Relaxed structures from a DFT study of interstitial O near the interface of amorphous HfO2 on amorphous InGa3Zn2O8

They can include metastable forms and reference structures, such as a clean host or a free molecule. Learned potentials proposed many of the starting structures, and made any amorphous part.

A periodic cell (Ga30Hf40In10O160Zn20), relaxed in r2SCAN:
260
Lattice="11 0 0 0 11 0 0 0 25.96" pbc="T T T"
O 6.243 8.389 0.033
Ga 0.896 4.854 0.108
Ga 1.805 9.406 0.562
O 4.51 5.737 0.745
O 4.353 10.992 0.66
In 9.716 2.255 0.947
O 10.316 5.881 0.895
O 0.403 8.22 0.895
O 3.418 8.462 0.908
Zn 4.844 1.877 0.962
O 7.668 9.907 1.387
O 1.827 5.503 1.625
O 7.189 5.811 1.699
Zn 7.262 0.798 1.804
Zn 7.067 7.939 1.783
In 9.782 9.775 1.784
O 1.065 10.534 1.887
Zn 5.691 4.56 2.071
Ga 4.478 9.771 2.083
O 3.254 2.034 2.218
O 6.245 2.624 2.175
O 0.601 2.787 2.226
Ga 0.506 6.777 2.228
Ga 1.595 1.233 2.442
O 9.008 7.723 2.362
O 9.319 0.814 2.484
O 9.073 3.698 2.522
Ga 8.917 5.613 2.491
In 3.475 6.748 2.459
Zn 2.645 3.861 2.582
O 5.195 8.073 2.887
O 5.774 0.019 3.032
O 1.724 7.861 3.101
O 4.222 4.87 3.365
O 3.293 10.231 3.433
O 10.627 5.739 3.495
Zn 7.644 2.927 3.565
Ga 0.057 3.934 3.691
Zn 4.192 1.023 3.766
Ga 1.489 9.616 3.761
O 10.38 9.591 3.927
O 1.19 0.701 4.204
O 8.224 5.984 4.293
O 1.826 4.126 4.417
In 10.08 0.729 4.524
In 9.097 7.899 4.49
Ga 6.773 10.576 4.496
Ga 5.469 7.835 4.719
O 7.128 8.815 4.703
O 3.386 6.788 4.886
O 8.041 0.872 4.976
O 10.224 2.9 4.98
O 6.674 3.498 5.084
Ga 3.351 4.935 5.121
O 3.702 1.986 5.287
Ga 7.232 5.15 5.543
O 1.623 9.239 5.604
O 5.888 6.375 5.701
O 5.85 0.185 5.971
In 1.945 1.252 6.09
Ga 2.743 7.931 6.14
Zn 5.098 2.923 6.161
O 4.563 8.625 6.316
O 9.74 7.89 6.457
O 10.825 0.297 6.585
Ga 10.436 3.393 6.74
Zn 0.045 9.284 6.732
Ga 7.435 1.066 6.77
O 4.02 4.491 6.814
Ga 4.736 10.309 7.112
O 1.054 2.685 7.3
O 10.525 5.135 7.257
O 7.925 5.171 7.275
Zn 5.662 7.162 7.407
O 3.036 10.965 7.405
O 9.094 2.307 7.546
O 6.307 2.295 7.565
Ga 9.113 6.596 7.616
O 2.009 7.402 7.735
O 8.301 10.737 7.803
Ga 9.911 0.627 8.207
O 7.398 7.621 8.221
Zn 0.902 5.845 8.293
O 5.77 10.361 8.61
In 7.694 3.577 8.668
O 0.399 9.786 8.68
Ga 4.181 4.637 8.762
O 4.53 6.621 8.872
Ga 7.441 9.388 8.864
Ga 2.197 10.306 8.921
Zn 1.734 2.662 9.026
O 3.747 2.843 9.135
Zn 5.447 1.51 9.164
O 10.193 6.874 9.205
Ga 2.836 7.357 9.463
O 5.997 4.595 9.562
O 2.352 5.435 9.603
O 3.459 9.142 9.588
O 1.932 0.77 9.955
O 9.897 0.992 10.037
Ga 10.714 8.673 10.032
O 7.164 2.021 10.072
O 8.94 9.299 10.138
In 6.309 6.612 10.19
O 8.853 4.143 10.438
O 6.421 8.806 10.487
O 1.328 7.816 10.612
Ga 9.543 5.855 10.678
Ga 4.865 9.864 10.68
O 4.819 0.688 10.765
O 1.113 3.128 10.764
Ga 8.294 0.911 11.012
Zn 0.483 0.453 11.146
In 3.299 1.986 11.201
O 8.131 6.834 11.188
Ga 1.829 4.786 11.43
Zn 7.189 3.454 11.529
O 3.534 4.016 11.681
O 10.967 5.321 11.685
Ga 7.945 8.781 11.699
O 5.054 6.689 11.858
O 0.088 9.611 11.858
In 10.245 3.143 12.024
O 7.685 10.661 12.211
O 4.524 9.375 12.401
O 8.319 2.096 12.492
Ga 4.708 5.069 12.527
Ga 1.133 8.046 12.502
O 10.954 1.297 12.816
O 2.106 6.326 12.828
O 2.783 0.936 12.917
O 6.222 4.135 12.954
Zn 5.681 8.048 13.206
O 1.274 3.725 13.323
O 10.577 7.416 13.396
O 7.586 8.222 13.393
Zn 10.358 10.416 13.465
Zn 3.459 10.233 13.637
O 9.693 4.21 13.803
Hf 0.239 5.531 13.867
Hf 7.394 0.811 14.084
Hf 1.542 1.94 14.107
O 2.097 8.631 14.064
O 4.294 5.257 14.374
Zn 8.901 7.435 14.561
O 5.707 2.037 14.7
Hf 3.165 6.936 14.723
O 8.914 10.693 14.73
Hf 5.747 4.034 15.031
O 4.901 7.958 14.981
O 0.536 10.851 15.041
O 8.435 2.155 15.324
O 6.111 10.629 15.263
O 1.647 5.676 15.368
O 3.001 2.446 15.496
O 3.294 10.59 15.524
O 7.335 5.087 15.558
O 10.058 5.978 15.602
O 0.353 2.261 15.743
Hf 9.13 4.098 15.805
Hf 9.924 0.886 16.095
Hf 4.593 1.004 16.119
Hf 1.549 9.493 16.145
O 7.926 7.89 16.187
Hf 6.146 8.891 16.44
O 2.658 7.689 16.613
O 10.966 8.149 16.701
O 5.404 3.984 17.011
Hf 1.813 3.047 17.147
O 10.949 4.173 17.061
Hf 0.671 6.252 17.074
O 10.107 10.424 17.488
O 5.949 1.242 17.604
O 5.447 7.231 17.561
O 8.425 4.327 17.703
Hf 6.837 5.686 17.787
Hf 9.118 8.531 17.757
O 3.492 1.923 17.885
O 9.497 1.883 17.861
O 7.482 9.74 17.907
O 4.918 9.767 17.908
O 2.142 10.131 17.876
O 2.168 4.889 18.023
Hf 3.645 8.148 18.444
O 1.029 1.843 18.546
O 8.213 6.896 18.704
Hf 5.281 2.885 18.786
Hf 10.036 3.704 18.89
O 10.73 5.843 18.9
O 1.626 7.607 19.036
Hf 10.039 0.463 19.236
Hf 6.41 10.982 19.239
Hf 2.69 0.534 19.297
O 6.059 4.832 19.397
O 10.096 8.514 19.576
O 3.817 6.526 19.686
O 6.924 2.147 19.779
Hf 1.759 5.707 19.927
O 4.644 0.971 19.974
O 3.265 9.496 20.087
O 8.355 10.858 20.148
O 8.828 4.575 20.245
O 0.752 10.862 20.161
O 0.707 3.979 20.307
O 9.836 2.139 20.43
O 4.207 3.487 20.425
Hf 9.439 6.541 20.454
Hf 0.9 8.86 20.578
O 6.146 9.778 20.939
O 2.396 1.677 21.041
Hf 4.729 5.366 21.167
Hf 7.606 3.299 21.276
O 0.371 6.851 21.306
Hf 0.572 2.305 21.435
O 8.068 7.737 21.354
O 2.64 5.647 21.754
Hf 4.378 9.084 21.842
Hf 8.155 9.693 21.865
Hf 4.198 2.041 21.986
O 6.621 4.936 21.971
O 5.298 7.211 22.029
O 10.248 9.555 22.025
O 2.28 8.491 22.14
O 6.21 2.169 22.478
O 9.112 5.703 22.465
O 4.207 10.987 22.489
O 8.67 2.835 22.937
O 4.222 4.006 22.889
Hf 7.229 6.707 22.944
O 0.575 0.881 22.992
O 0.412 3.426 23.099
Hf 1.626 6.838 23.076
O 7.232 8.734 23.528
O 8.625 10.88 23.556
Hf 9.633 4.393 23.883
Hf 10.651 10.332 23.913
O 3.148 1.733 23.968
O 4.269 8.938 24.005
O 0.372 8.319 24.051
Hf 7.105 2.164 24.364
O 3.065 6.346 24.433
Hf 1.155 2.118 24.542
O 0.298 5.81 24.454
O 5.782 5.966 24.47
Hf 3.936 10.903 24.523
O 6.027 0.32 24.611
O 8.481 6.526 24.729
Hf 4.106 4.455 24.775
O 1.978 10.378 25.002
O 8.065 3.865 25.113
Hf 7.441 9.976 25.192
Hf 4.609 7.459 25.334
O 5.429 3.008 25.383
Hf 10.173 7.385 25.366
O 10.891 0.91 25.535
O 10.724 3.481 25.547
O 2.314 3.743 25.468
O 9.47 9.358 25.515
Zn 7.18 5.434 25.788
O 8.026 1.216 25.954

A periodic cell (Ga60Hf80In20O321Zn40), relaxed in HSE06:
521
Lattice="11 11 0 -11 11 0 0 0 25.96" pbc="T T T"
O -4.713 8.381 0.002
O 6.301 8.373 0.007
Ga 0.882 15.824 0.147
Ga 0.859 4.858 0.176
O 0.623 1.332 0.389
O 1.329 12.308 0.4
Ga -9.201 9.327 0.546
Ga 1.8 9.368 0.568
O 4.505 5.754 0.734
O -6.707 10.987 0.653
O 4.277 10.994 0.655
O 4.507 16.748 0.726
O 0.522 8.065 0.821
O 0.589 18.967 0.765
O -0.738 5.847 0.949
O -7.547 8.459 0.904
O 3.445 8.467 0.912
O -0.735 16.805 0.927
Zn -6.261 12.897 0.979
Zn 4.752 12.888 0.998
In -1.269 2.441 1.099
In -1.364 13.426 1.058
O -3.322 9.942 1.335
O 7.691 9.96 1.32
O 1.816 5.504 1.669
O -3.82 5.861 1.709
Zn -3.766 11.82 1.735
Zn 7.278 11.853 1.702
O 1.827 16.441 1.661
O -3.822 16.852 1.707
Zn -3.927 7.966 1.787
Zn 7.076 7.955 1.785
In -1.238 9.823 1.828
In 9.758 9.821 1.837
O -10.007 10.325 1.926
O 0.997 10.375 1.968
Ga -6.518 9.768 2.084
Ga 4.476 9.78 2.092
Ga -9.62 12.273 2.134
O -4.816 13.618 2.147
O 6.222 13.615 2.139
Zn -5.312 15.581 2.083
Zn 5.706 15.58 2.078
O -7.87 13.014 2.179
Ga 0.505 17.723 2.239
Ga 0.494 6.769 2.258
Ga 1.489 12.26 2.329
O 3.207 13.041 2.285
O -1.953 18.776 2.332
O 0.575 3.013 2.401
In 3.455 6.762 2.44
O -1.969 7.786 2.358
O 0.525 13.893 2.373
In 3.461 17.763 2.434
Ga -2.107 5.615 2.534
O -1.695 11.859 2.481
O 9.332 11.865 2.478
O -2.126 14.708 2.541
Ga -2.107 16.592 2.521
O -2.104 3.727 2.554
Zn 2.6 3.833 2.697
Zn 2.653 14.856 2.686
O -5.798 8.074 2.869
O 5.199 8.082 2.867
O -5.257 11.041 3.002
O 5.764 11.04 2.999
O 1.71 7.839 3.142
O 1.698 18.817 3.126
O 4.208 4.908 3.367
O -7.697 10.159 3.445
O 3.298 10.196 3.45
O 4.237 15.929 3.374
O -0.403 16.731 3.519
O -0.412 5.787 3.551
Zn -3.476 13.862 3.615
Zn 7.545 13.877 3.622
Ga -9.518 9.627 3.715
Ga 1.48 9.621 3.747
Zn -6.984 11.999 3.7
Zn 4.111 11.997 3.775
Ga 0.15 15.002 3.845
Ga 0.148 4.061 3.888
O -0.714 9.642 3.991
O -0.723 20.637 3.981
O -9.843 11.735 4.065
O 1.163 11.724 4.156
O -2.822 6.049 4.298
O -2.804 17.04 4.288
In -1.96 7.955 4.499
Ga -4.277 10.632 4.479
Ga 6.758 10.627 4.468
In -0.94 11.78 4.514
In 10.078 11.791 4.505
O 1.889 15.23 4.526
In -1.953 18.946 4.484
O 1.882 4.262 4.567
Ga -5.572 7.861 4.713
Ga 5.43 7.864 4.71
O -3.921 8.871 4.688
O 7.093 8.862 4.668
O 3.465 6.893 4.887
O 8.02 11.949 4.946
O 3.445 17.887 4.886
O -0.762 2.955 5.04
O -2.998 11.944 4.953
O -0.761 13.939 5.035
O -4.405 14.566 5.093
O 6.597 14.565 5.098
Ga 3.442 5.05 5.156
Ga 3.433 16.046 5.152
O -7.328 12.942 5.282
O 3.687 12.93 5.339
Ga -3.779 16.188 5.547
Ga -3.787 5.191 5.556
O 1.601 9.276 5.596
O 1.594 20.283 5.57
O -5.115 6.427 5.722
O 5.902 6.431 5.713
O -5.151 11.222 5.983
O 5.871 11.211 5.971
In -9.11 12.232 6.016
Ga 2.758 8.011 6.14
In 1.903 12.227 6.072
Ga 2.745 19.017 6.128
Zn -5.947 13.901 6.166
Zn 5.061 13.92 6.191
O -6.443 8.682 6.333
O 4.57 8.682 6.335
O -1.275 18.89 6.442
O -1.277 7.893 6.454
O -0.2 0.319 6.554
O -0.209 11.316 6.578
Zn 0.008 9.311 6.707
Zn 0.003 20.314 6.683
Ga -0.556 3.392 6.808
O 4.063 4.527 6.83
Ga -3.58 12.087 6.769
Ga 7.439 12.087 6.765
Ga -0.56 14.399 6.797
O 4.044 15.532 6.832
Ga -6.278 10.362 7.118
Ga 4.74 10.364 7.113
O 1.044 2.624 7.318
O -0.46 5.136 7.297
O -3.054 5.18 7.272
O 1.038 13.637 7.329
O -0.46 16.142 7.284
O -3.054 16.183 7.267
Zn -5.348 7.229 7.418
Zn 5.662 7.221 7.414
O -7.992 10.986 7.382
O 3.025 10.973 7.405
O -1.914 2.319 7.577
Ga -1.879 6.605 7.62
O -4.692 13.319 7.571
O -1.919 13.331 7.573
O 6.32 13.31 7.574
Ga -1.88 17.609 7.613
O 2.049 7.417 7.721
O 2.036 18.431 7.713
O -2.711 10.763 7.796
O 8.306 10.752 7.784
O -3.601 7.642 8.227
O 7.405 7.643 8.225
Ga 9.91 11.64 8.197
Ga -1.108 11.658 8.2
Zn 0.923 5.89 8.285
Zn 0.919 16.895 8.279
O -5.234 10.385 8.609
O 5.781 10.389 8.605
In -3.313 3.602 8.679
O 0.419 9.787 8.673
In -3.317 14.606 8.675
O 0.398 20.808 8.66
Ga 4.207 4.667 8.766
Ga 4.2 15.671 8.77
O -6.461 6.659 8.891
O 4.547 6.653 8.888
Ga -3.559 9.407 8.855
Ga 7.446 9.408 8.852
Ga -8.809 10.335 8.904
Ga 2.203 10.323 8.925
Zn 1.778 2.652 9.021
Zn 1.774 13.66 9.03
O -0.803 6.89 9.212
Zn -5.534 12.541 9.185
Zn 5.474 12.532 9.184
O -7.23 13.876 9.153
O 3.769 13.876 9.151
O -0.805 17.894 9.205
Ga 2.846 18.391 9.446
Ga 2.853 7.382 9.457
O 6.008 15.639 9.546
O 2.374 5.459 9.6
O -7.549 9.177 9.584
O 3.461 9.165 9.604
O -4.988 15.636 9.556
O 2.368 16.462 9.594
Ga -0.277 8.683 10.019
O -9.047 11.777 9.971
O 1.954 11.778 9.975
O -1.1 11.991 10.03
O 9.902 11.989 10.028
Ga -0.28 19.69 10.011
O -2.053 9.316 10.123
O 8.945 9.317 10.123
O -3.825 13.058 10.09
O 7.176 13.057 10.097
In -4.679 6.637 10.191
In 6.32 6.638 10.194
O -2.137 4.158 10.442
O -2.136 15.161 10.438
O -4.574 8.829 10.479
O 6.427 8.828 10.479
O 1.338 7.821 10.606
O 1.335 18.832 10.595
Ga -1.447 5.864 10.68
Ga -6.134 9.886 10.67
Ga 4.871 9.881 10.685
Ga -1.447 16.867 10.674
O 1.123 3.147 10.759
O -6.175 11.706 10.772
O 4.826 11.7 10.769
O 1.12 14.151 10.764
Ga -2.695 11.942 11.012
Ga 8.311 11.94 11.013
Zn -10.518 11.453 11.133
Zn 0.481 11.451 11.134
O -2.856 6.854 11.167
In -7.687 12.998 11.207
In 3.32 12.998 11.204
O -2.855 17.855 11.166
Ga 1.843 4.804 11.405
Ga 1.844 15.81 11.404
Zn -3.75 14.482 11.565
Zn 7.255 14.478 11.572
O 3.532 4.018 11.696
O -0.023 5.325 11.689
Ga -3.047 8.809 11.674
Ga 7.953 8.808 11.675
O 3.534 15.021 11.69
O -0.023 16.332 11.683
O 0.095 9.603 11.847
O 0.094 20.607 11.845
O -5.904 6.671 11.871
O 5.092 6.671 11.873
In -0.708 3.146 12.039
In -0.711 14.149 12.034
O -3.307 10.69 12.203
O 7.697 10.688 12.204
O -6.468 9.376 12.384
O 4.541 9.379 12.4
Ga 4.725 5.056 12.53
Ga 1.141 8.038 12.494
O -2.625 13.105 12.496
O 8.378 13.101 12.5
Ga 4.726 16.058 12.528
Ga 1.142 19.045 12.486
O 0.003 1.294 12.821
O 2.111 6.322 12.821
O 0.006 12.299 12.822
O 2.113 17.329 12.81
O -8.172 11.958 12.93
O 2.832 11.959 12.926
O -4.783 15.104 12.976
O 6.218 15.106 12.974
Zn -5.297 8.061 13.19
Zn 5.703 8.054 13.199
O 1.278 3.72 13.34
O 1.283 14.732 13.338
O -0.401 7.412 13.404
O -3.391 8.247 13.361
O 7.607 8.245 13.362
O -0.4 18.421 13.398
Zn -0.603 10.419 13.464
Zn 10.4 10.419 13.468
Zn -7.533 10.229 13.625
Zn 3.464 10.229 13.632
O -1.29 4.207 13.805
O -1.29 15.213 13.796
Hf 0.256 5.526 13.868
Hf 0.256 16.536 13.86
O 2.117 19.627 14.047
Hf 1.576 1.944 14.11
O 2.117 8.62 14.053
Hf -3.576 11.804 14.088
Hf 7.427 11.798 14.091
Hf 1.586 12.956 14.101
O 4.297 5.245 14.372
O 4.301 16.25 14.371
Zn -2.073 7.47 14.532
Zn -2.072 18.477 14.532
Hf 3.182 6.929 14.711
O -2.066 10.688 14.722
O 8.94 10.684 14.729
O -5.259 13.022 14.72
O 5.747 13.021 14.716
Hf 3.187 17.938 14.703
O -6.071 7.948 14.968
O 4.924 7.939 14.975
Hf -5.273 15.014 15.048
Hf 5.733 15.014 15.044
O -10.458 10.799 15.062
O 0.535 10.781 15.056
O -4.862 10.62 15.278
O 6.137 10.614 15.275
O -2.51 13.14 15.324
O 8.487 13.132 15.334
O 1.663 5.682 15.362
O 1.661 16.701 15.351
O -7.688 10.586 15.524
O 3.305 10.59 15.528
O -7.958 13.45 15.504
O 3.053 13.456 15.497
O -3.675 5.054 15.582
O -0.921 5.952 15.608
O -3.686 16.062 15.58
O -0.926 16.96 15.6
O 0.418 2.192 15.768
Hf -1.866 4.093 15.8
O 0.438 13.175 15.763
Hf -1.877 15.104 15.786
Hf -1.045 11.851 16.098
Hf 9.952 11.851 16.11
Hf -6.388 11.987 16.121
Hf 4.619 11.984 16.118
O -3.038 7.903 16.159
Hf -9.415 9.463 16.153
Hf 1.578 9.456 16.151
O -3.039 18.905 16.157
Hf -4.829 8.863 16.437
Hf 6.167 8.857 16.439
O 2.703 7.674 16.601
O 2.715 18.688 16.593
O -0.002 8.111 16.713
O 0.001 19.118 16.708
O -5.588 14.939 17.035
O 5.421 14.941 17.03
O -0.047 15.116 17.031
O -0.042 4.123 17.052
Hf 0.68 6.204 17.074
Hf 0.676 17.205 17.065
Hf 1.833 2.996 17.156
Hf 1.839 13.99 17.15
O -5.514 7.181 17.546
O -0.893 10.385 17.491
O 10.099 10.39 17.509
O 5.48 7.181 17.554
O -5.059 12.195 17.63
O 5.961 12.197 17.618
O -2.553 4.28 17.706
Hf -1.863 8.496 17.75
O -2.566 15.274 17.695
Hf -1.863 19.495 17.749
Hf -4.148 5.621 17.801
Hf -4.163 16.617 17.809
O -1.471 1.841 17.885
O -6.052 9.698 17.933
O -3.51 9.692 17.92
O 4.941 9.706 17.927
O 7.485 9.683 17.917
O -8.836 10.107 17.886
O 2.167 10.079 17.89
O -1.474 12.829 17.872
O -7.506 12.879 17.893
O 3.51 12.873 17.883
O 2.171 4.839 18.014
O 2.173 15.841 17.989
Hf -7.314 8.077 18.433
Hf 3.674 8.088 18.44
O 1.046 1.788 18.562
O 1.058 12.776 18.55
O -2.759 6.848 18.681
O -2.768 17.842 18.678
Hf -5.727 13.83 18.809
Hf 5.295 13.833 18.8
Hf -0.942 3.654 18.897
O -0.245 5.775 18.906
Hf -0.955 14.648 18.873
O -0.255 16.769 18.887
O 1.656 7.531 19.006
O 1.658 18.518 18.981
Hf -4.595 10.927 19.239
Hf 6.416 10.932 19.228
Hf -0.937 11.412 19.243
Hf 10.075 11.431 19.256
Hf -8.338 11.505 19.32
Hf 2.688 11.493 19.304
O -4.929 15.756 19.425
O 6.08 15.766 19.413
O -0.868 8.455 19.558
O -0.869 19.424 19.551
O 3.83 6.455 19.676
O 3.833 17.447 19.664
O -4.095 13.087 19.811
O 6.926 13.094 19.806
Hf 1.773 5.641 19.922
Hf 1.78 16.63 19.903
O -6.386 11.932 19.996
O 4.644 11.923 19.981
O -7.739 9.41 20.09
O 3.266 9.423 20.097
O -2.637 10.808 20.132
O 8.373 10.802 20.126
O -2.15 4.525 20.249
O -10.222 10.773 20.156
O 0.777 10.799 20.159
O -2.158 15.514 20.239
O 0.719 3.916 20.325
O 0.729 14.907 20.267
Hf -1.54 6.503 20.439
O -1.141 13.084 20.433
O -6.819 14.442 20.434
O 4.21 14.438 20.423
Hf -1.541 17.487 20.428
O -1.135 2.089 20.467
Hf 0.955 8.79 20.535
Hf 0.962 19.765 20.512
O 6.159 9.742 20.947
O -4.85 9.761 20.963
O -8.66 12.617 21.132
O 2.392 12.619 21.08
Hf 4.723 5.323 21.179
Hf 4.742 16.32 21.166
O 0.405 6.805 21.274
O -2.924 7.706 21.325
Hf -3.406 14.269 21.284
Hf 7.615 14.266 21.29
O 0.407 17.78 21.256
O -2.927 18.679 21.326
Hf 0.547 2.321 21.547
Hf 0.573 13.284 21.451
O 2.648 5.603 21.748
O 2.653 16.58 21.731
Hf -2.85 9.646 21.838
Hf 8.124 9.62 21.813
Hf 4.38 9.044 21.863
Hf -6.625 9.05 21.857
O -0.715 20.486 21.933
O -4.363 4.911 21.971
O -5.699 7.184 22.003
O 5.301 7.177 22.014
O -0.713 9.51 21.966
Hf -6.809 13.006 21.994
Hf 4.221 12.997 21.981
O -4.385 15.901 21.984
O 2.277 19.426 22.142
O 2.287 8.444 22.155
O -1.869 5.703 22.445
O -1.882 16.671 22.448
O -6.813 10.963 22.516
O 4.238 10.954 22.516
O -4.801 13.148 22.501
O 6.233 13.144 22.508
Hf -3.757 6.684 22.926
O -6.785 14.97 22.898
O 4.252 14.97 22.879
Hf -3.763 17.666 22.934
O -2.312 2.832 22.952
O -2.355 13.829 22.957
O 0.454 3.485 23.149
Hf 1.623 6.779 23.077
O 0.499 11.911 23.091
O 0.416 14.473 23.059
Hf 1.629 17.752 23.059
O 0.423 0.939 23.242
O -3.76 8.707 23.503
O 7.237 8.686 23.501
O 8.687 10.738 23.508
O -2.305 10.779 23.532
Hf -0.322 21.143 23.749
Hf -0.297 10.191 23.802
Hf -1.373 4.406 23.893
O 3.151 12.703 23.944
Hf -1.366 15.383 23.886
O 0.301 19.177 23.945
O 0.297 8.209 23.961
O -6.717 8.925 24.004
O 4.313 8.93 24.011
O -7.853 12.709 24.032
O 3.107 6.372 24.403
Hf -3.932 13.193 24.4
Hf 7.091 13.201 24.411
O 3.108 17.37 24.388
O 0.313 5.798 24.516
O -5.203 5.971 24.459
O 5.794 5.956 24.472
Hf -7.089 10.858 24.548
Hf 3.904 10.861 24.545
Hf 1.239 13.197 24.529
O 0.302 16.763 24.493
Hf 1.252 2.19 24.673
O -2.498 6.513 24.703
O -4.952 11.303 24.651
O 6.077 11.302 24.691
O -2.503 17.493 24.707
Hf 4.124 4.494 24.771
Hf 4.145 15.488 24.752
O 1.943 10.189 24.909
O -9.093 10.269 24.954
O -2.99 3.918 25.077
Hf 7.499 9.95 25.148
O -2.931 14.869 25.138
Hf -3.51 9.965 25.158
Hf -6.364 7.458 25.344
Hf -0.82 7.365 25.395
Hf 4.638 7.462 25.356
O -5.594 14.017 25.397
O 5.395 13.994 25.4
O 2.327 14.839 25.371
Hf -0.812 18.339 25.388
O -0.339 3.504 25.541
O 2.321 3.829 25.471
O -1.437 9.375 25.527
O -0.275 14.429 25.546
O -1.386 20.388 25.53
Zn -3.8 5.492 25.805
O 0.032 11.889 25.844
Zn -3.796 16.453 25.804
O -2.885 12.248 25.909
O 8.209 12.287 25.891
